[SevenNet-0 (machine-learned potential)] TiCrN2 (P4/mmm): bulk elastic modulus = 319 GPa